Compound, Case, Theory, Remark, Result
vitreous WO3, one He atom, r2SCAN on r2SCAN+rVV10 geometries, "not checked against measurements; a learned potential made the glass; its cells are open ones, with large voids; in some cells the top is approximate, as no saddle converged, or counted from a lower form of the glass, or the barrier is only a lower bound for its path, or a lower path may be missing", "barrier to diffusion (highest point of the easiest path through the glass, relative to the lowest site, median over 3 cells) 0.01 eV"
vitreous LaAlO3, "one N2 molecule, diffusion bottleneck in a single cell, its center 1.44 Å from the closest atom of the guest-free glass, closest contact d(N–O) = 2.56 Å", rev-vdW-DF2 on r2SCAN+rVV10 geometries, "not checked against measurements; a learned potential made the glass; bonds of the glass change; what the saddle joins is unconfirmed; the barrier is only a lower bound for its path; a lower path may be missing; counted from a lower form of the glass; the top is approximate, as no saddle converged", "barrier to diffusion (highest point of the easiest path through the glass, relative to the lowest site) 2.18 eV"
amorphous Ta3N5, one Ar atom, r2SCAN on r2SCAN+rVV10 geometries, "not checked against measurements; a learned potential made the glass; in some cells a lower path may be missing, or what the saddle joins is unconfirmed, or the barrier is only a lower bound for its path, or counted from a lower form of the glass", "barrier to diffusion (highest point of the easiest path through the glass, relative to the lowest site, median over 5 cells) 4.70 eV"
"SiBCN glass (H atomic fraction 8%, model stoichiometry Si28B24N54C8H10)", one Xe atom, r2SCAN on r2SCAN+rVV10 geometries, "not checked against measurements; the glass is a bond-switching model; in some cells counted from a lower form of the glass, or what the saddle joins is unconfirmed, or a structure isn't fully relaxed, or the barrier is only a lower bound for its path, or one of the path's saddles is unconfirmed, so the barrier may be too low", "barrier to diffusion (highest point of the easiest path through the glass, relative to the lowest site, median over 5 cells) 3.70 eV"
amorphous As2Se3, "one NH3 molecule, at one cell's bottleneck, centred 2.09 Å from the nearest atom of the undisturbed glass, closest contact N to As 2.48 Å", r2SCAN+rVV10, not checked against measurements; a learned potential made the glass; a lower path may be missing; counted from a lower form of the glass, "barrier to diffusion (highest point of the easiest path through the glass, relative to the lowest site) 0.73 eV"
amorphous Hf2Si2O5N2, one Ar atom, r2SCAN+rVV10, "not checked against measurements; a learned potential made the glass; in some cells what the saddle joins is unconfirmed, or the top is approximate, as no saddle converged, or the energy may include a settling of the glass", "barrier to diffusion (highest point of the easiest path through the glass, relative to the lowest site, median over 5 cells) 3.22 eV; barrier to diffusion with zero-point energy (highest point of the easiest path through the glass, relative to the lowest site, median over 5 cells) 3.23 eV"